{"compound": "monazite-type LaPO4(010) covered by Ni(111)", "method": "r²SCAN+rVV10", "equilibrium interface separation d_eq [angstrom]": 1.71}
{"compound": "Pm-3m ScPd3(100) on I4/mcm Ir3Si(101)", "method": "r²SCAN+rVV10", "work of separation [J m-2]": 4.16, "d_min (film–substrate) [angstrom]": 2.46, "CPD [eV]": -0.866}
{"compound": "MoSe2 on TiNBr", "method": "HSE06 with r²SCAN's spin-orbit shift", "remark": "unreliable, as it has next to no gap", "computed band gap E_g of TiNBr [eV]": 1.60, "computed band gap E_g of MoSe2 [eV]": 1.79}
{"compound": "cubic SrTl(110) on cubic BP(110)", "method": "r²SCAN+rVV10 with HSE06 band edges", "remark": "this method failed a lab check: a barrier's change between two metals on one substrate", "Schottky barrier height for electrons [eV]": 1.11, "Schottky barrier height for holes [eV]": 0.840}
{"compound": "Au3Ni–a-HfO2 interface", "method": "r²SCAN with HSE06 band edges", "remark": "a learned potential made the glass; doubtful", "Schottky barrier height for holes [eV]": 3.19}
{"compound": "Mg2ScO3", "space_group": "Immm, No. 71", "method": "r2SCAN", "theoretical density [g/cc]": 3.89, "signed distance to the hull of all other phases (positive above) [meV atom⁻¹]": 222, "cohesive energy (E_coh) [eV per atom]": 5.53, "density of states at the Fermi energy [per eV per atom]": 0.18}
{"compound": "cubic MgAl2O4(110) with a cubic LaH2(110) overlayer", "method": "r²SCAN+rVV10", "remark": "this method failed a lab check: work of separation", "work of separation [J m-2]": 1.31}
{"compound": "SrAl3Si", "space_group": "I4mm, No. 107", "method": "the RPA on the bulk modulus (on r²SCAN's orbitals)", "RPA bulk modulus [GPa]": 61}
{"compound": "amorphous Y0.9In0.1O1.5 on 4H-SiC", "method": "dielectric-dependent PBE0", "remark": "a learned potential made the glass", "computed dielectric film band gap (E_g) [eV]": 5.24}
{"compound": "cubic BP(110) on top of tetragonal CuInS2(110)", "method": "r²SCAN+rVV10 with HSE06 band edges", "valence band offset (BP relative to CuInS2) [eV]": 0.275, "conduction band offset (BP relative to CuInS2) [eV]": 1.04}
{"compound": "cubic Rb2S(111) on top of hexagonal ZnO(10-10)", "method": "r²SCAN+rVV10 with HSE06 band edges", "valence band offset (Rb2S relative to ZnO) [eV]": 2.28, "conduction band offset (Rb2S relative to ZnO) [eV]": 2.72}
{"compound": "BaAs2P", "space_group": "C2/m, No. 12", "system": "carriers: holes", "method": "HSE06", "smallest eigenvalue of the HSE06 hole effective mass tensor [m₀]": 0.15, "largest eigenvalue of the HSE06 hole effective mass tensor [m₀]": 6.04, "HSE06 hole DOS mass [m₀]": 0.58, "assured HSE06 hole DOS effective mass [m₀]": 0.58, "valence band complexity factor N_v*K* from HSE06": 2.8, "assured valence-band Fermi surface complexity factor N_v*K* from HSE06": 2.8}